DFT results

crystal  space group  method  electron effective mass m* [m₀]
ordered GaP<sub>0.8</sub>Sb<sub>0.2</sub>  I-4m2, #119  HSE  0.18